Calculated properties

r²SCAN gives a free-standing 0.44 nm diameter [2-1-10] nanowire of Os in P63/mmc (3 atoms per repeat) (remark: not checked against measurements; magnetic here, unlike the bulk, perhaps spuriously) an E − E_bulk per atom at 0 K of 3.145 eV atom⁻¹ and an energy relative to bulk, normalised to the nominal surface area (T = 0 K) of 3.97 J/m^2. RPBE on rescaled r²SCAN geometries predicts that a free-standing 3.93 nm thick (100) film of Cu in Fm-3m (22 atomic layers) (remark: not checked against measurements) has an E − E_bulk per atom at 0 K of 0.046 eV atom⁻¹ and an energy relative to bulk, normalised to the nominal surface area (T = 0 K) of 1.21 J/m^2. RPBE on rescaled r²SCAN geometries gives a free-standing 0.82 nm diameter [100] nanowire of RuAl in Pm-3m (12 atoms per repeat, as Al6Ru6) (remark: not checked against measurements) an E − E_bulk per atom at 0 K of 0.959 eV atom⁻¹ and an energy relative to bulk, normalised to the nominal surface area (T = 0 K) of 2.33 J/m^2. PBEsol on rescaled r²SCAN geometries gives a self-supporting film (orientation (110), thickness 2.92 nm) of W (wolfram) in No. 229 (13-layer slab) (remark: not checked against measurements) an E − E_bulk per atom at 0 K of 0.242 eV atom⁻¹ and an energy relative to bulk, normalised to the nominal surface area (T = 0 K) of 3.58 J/m^2. RPBE on rescaled r²SCAN geometries predicts that an isolated [100] wire in vacuum, 0.8 nm in diameter, of CuAl2 (copper dialuminide) in No. 140 (21 atoms per unit cell, composition Al14Cu7) (remark: not checked against measurements) has an E − E_bulk per atom at 0 K of 0.523 eV atom⁻¹ and an energy relative to bulk, normalised to the nominal surface area (T = 0 K) of 1.12 J/m^2. PBEsol on rescaled r²SCAN geometries gives a self-supporting film (orientation (110), thickness 1.8 nm) of TiN (titanium(III) nitride) in No. 225 (12-layer slab) (remark: not checked against measurements) an E − E_bulk per atom at 0 K of 0.195 eV atom⁻¹ and an energy relative to bulk, normalised to the nominal surface area (T = 0 K) of 3.00 J/m^2. RPBE on rescaled PBEsol geometries predicts that an isolated [10-10] wire in vacuum, 0.86 nm in diameter, of Co (cobalt metal) in No. 194 (24-atom repeat unit) (remark: not checked against measurements) has an E − E_bulk per atom at 0 K of 0.732 eV atom⁻¹ and an energy relative to bulk, normalised to the nominal surface area (T = 0 K) of 2.33 J/m^2. r²SCAN on rescaled PBEsol geometries gives a free-standing 2.26 nm thick (111) film of Pt in Fm-3m (10 atomic layers) (remark: not checked against measurements) an E − E_bulk per atom at 0 K of 0.141 eV atom⁻¹ and an energy relative to bulk, normalised to the nominal surface area (T = 0 K) of 1.68 J/m^2. r²SCAN predicts that a self-supporting film (orientation (100), thickness 3 nm) of Mo (molybdenum) in No. 229 (19-layer slab) (remark: not checked against measurements) has an E − E_bulk per atom at 0 K of 0.229 eV atom⁻¹ and an energy relative to bulk, normalised to the nominal surface area (T = 0 K) of 3.50 J/m^2. PBEsol on rescaled r²SCAN geometries gives an isolated [2-1-10] wire in vacuum, 0.92 nm in diameter, of TaN (tantalum(III) nitride) in No. 187 (18 atoms per unit cell, composition Ta9N9) (remark: not checked against measurements) an E − E_bulk per atom at 0 K of 1.019 eV atom⁻¹ and an energy relative to bulk, normalised to the nominal surface area (T = 0 K) of 3.51 J/m^2. RPBE on rescaled r²SCAN geometries gives a free-standing 0.99 nm thick (0001) film of WC in P-6m2 (7 atomic layers, both faces W-terminated) (remark: not checked against measurements) an energy ΔE above the bulk crystal at T = 0 K with W metal as the reservoir for atoms in excess of stoichiometry of 0.419 eV atom⁻¹ and a nominal-area surface energy γ (0 K, excess atoms at the chemical potential of bulk W metal) of 3.15 J/m^2. PBEsol on rescaled r²SCAN geometries predicts that a self-supporting film (orientation (100), thickness 1.02 nm) of Al3Sc (scandium trialuminide) in No. 221 (5-layer slab, Al-terminated on both sides) (remark: not checked against measurements) has an energy ΔE above the bulk crystal at T = 0 K with Al metal as the reservoir for atoms in excess of stoichiometry of 0.283 eV atom⁻¹ and a nominal-area surface energy γ (0 K, excess atoms at the chemical potential of bulk Al metal) of 1.36 J/m^2. RPBE on rescaled r²SCAN geometries predicts that a free-standing 1.12 nm thick (100) film of PtSi in Pnma (16 atomic layers, both faces Si-terminated and cut 0.96 Å above the next Pt layer) (remark: not checked against measurements) has an E − E_bulk per atom at 0 K of 0.215 eV atom⁻¹ and an energy relative to bulk, normalised to the nominal surface area (T = 0 K) of 1.26 J/m^2. r²SCAN predicts that a free-standing 1.75 nm thick (0001) film of MoP in P-6m2 (11 atomic layers, both faces Mo-terminated) (remark: not checked against measurements) has an energy ΔE above the bulk crystal at T = 0 K with Mo metal as the reservoir for atoms in excess of stoichiometry of 0.341 eV atom⁻¹ and a nominal-area surface energy γ (0 K, excess atoms at the chemical potential of bulk Mo metal) of 3.31 J/m^2. r²SCAN gives a self-supporting film (orientation (100), thickness 0.43 nm) of Mo2N (dimolybdenum nitride) in No. 141 (2-layer slab) (remark: not checked against measurements) an E − E_bulk per atom at 0 K of 0.686 eV atom⁻¹ and an energy relative to bulk, normalised to the nominal surface area (T = 0 K) of 1.96 J/m^2. PBEsol on rescaled r²SCAN geometries predicts that an isolated [100] wire in vacuum, 0.62 nm in diameter, of NbAs (niobium monoarsenide) in No. 109 (6 atoms per unit cell, composition Nb3As3) (remark: not checked against measurements) has an E − E_bulk per atom at 0 K of 1.055 eV atom⁻¹ and an energy relative to bulk, normalised to the nominal surface area (T = 0 K) of 1.52 J/m^2. RPBE on rescaled r²SCAN geometries predicts that a self-supporting film (orientation (0001), thickness 0.55 nm) of Pd2Si (dipalladium silicide) in No. 189 (3 atomic layers thick, both Pd/Si surface layers 1.75 Å above the subsurface Pd/Si layer as cut) (remark: not checked against measurements) has an energy per atom relative to the bulk crystal at 0 K (excess atoms referenced to diamond-structure Si) of 0.381 eV atom⁻¹ and an E_excess/A_nominal at 0 K (surplus atoms vs. diamond Si) of 1.15 J/m^2. RPBE on rescaled r²SCAN geometries predicts that a self-supporting film (orientation (111), thickness 0.48 nm) of Ta (elemental tantalum) in No. 229 (5-layer slab) (remark: not checked against measurements) has an E − E_bulk per atom at 0 K of 1.243 eV atom⁻¹ and an energy relative to bulk, normalised to the nominal surface area (T = 0 K) of 2.58 J/m^2. r²SCAN gives a self-supporting film (orientation (111), thickness 4.98 nm) of Ag (metallic silver) in No. 225 (21-layer slab) (remark: not checked against measurements) an E − E_bulk per atom at 0 K of 0.039 eV atom⁻¹ and an energy relative to bulk, normalised to the nominal surface area (T = 0 K) of 0.90 J/m^2. RPBE on rescaled PBEsol geometries predicts that a free-standing 1.87 nm thick (111) film of CoAl in Pm-3m (23 atomic layers, both faces Al-terminated) (remark: not checked against measurements) has an energy ΔE above the bulk crystal at T = 0 K with Al metal as the reservoir for atoms in excess of stoichiometry of 0.128 eV atom⁻¹ and a nominal-area surface energy γ (0 K, excess atoms at the chemical potential of bulk Al metal) of 1.65 J/m^2. r²SCAN gives a free-standing 0.8 nm diameter [010] nanowire of NiSi in Pnma (14 atoms per repeat, as Ni7Si7) (remark: not checked against measurements; partly reconstructed from the ideal cut; magnetic here, unlike the bulk, perhaps spuriously) an E − E_bulk per atom at 0 K of 0.772 eV atom⁻¹ and an energy relative to bulk, normalised to the nominal surface area (T = 0 K) of 2.07 J/m^2. PBEsol on rescaled r²SCAN geometries predicts that a self-supporting film (orientation (111), thickness 3.11 nm) of NiSi2 (nickel disilicide) in No. 225 (30 atomic layers, Si termination top and bottom, bulk-truncated d12(Si–Ni) = 0.78 Å) (remark: not checked against measurements) has an E − E_bulk per atom at 0 K of 0.064 eV atom⁻¹ and an energy relative to bulk, normalised to the nominal surface area (T = 0 K) of 1.23 J/m^2. RPBE on rescaled r²SCAN geometries predicts that a free-standing 0.41 nm diameter [110] nanowire of TaP in I41md (4 atoms per repeat, as Ta2P2) (remark: not checked against measurements) has an E − E_bulk per atom at 0 K of 1.731 eV atom⁻¹ and an energy relative to bulk, normalised to the nominal surface area (T = 0 K) of 1.79 J/m^2. PBEsol on rescaled r²SCAN geometries predicts that an isolated [010] wire in vacuum, 0.47 nm in diameter, of Ni2Si (dinickel silicide) in No. 62 (6 atoms per unit cell, composition Ni4Si2) (remark: not checked against measurements) has an E − E_bulk per atom at 0 K of 1.413 eV atom⁻¹ and an energy relative to bulk, normalised to the nominal surface area (T = 0 K) of 2.50 J/m^2.